Computed values

tetragonal ZrAg2MgSe4 (#82), +2.4% biaxial strain in the (001) plane / CHGNet 0.3.0+D3(BJ) (machine-learned potential) / energy relative to the unstrained cell 0.829 meV/atom / mean in-plane stress, positive in tension 0.210 GPa
rutile germanium dioxide (#136), -0.5% uniaxial strain along [100] / PBEsol / energy relative to the unstrained cell 0.169 meV/atom / uniaxial stress, positive in tension -0.910 GPa
rhombohedral AgPtF6 (#148), +3% uniaxial strain along [1-100] / PET-MAD-S 1.6 (machine-learned potential) / energy relative to the unstrained cell -0.089 meV/atom / uniaxial stress, positive in tension 0.338 GPa
trigonal Cd6S2SeTe3 (#156), -0.8% biaxial strain in the (10-10) plane / r2SCAN / energy relative to the unstrained cell 1.022 meV/atom / mean in-plane stress, positive in tension -0.549 GPa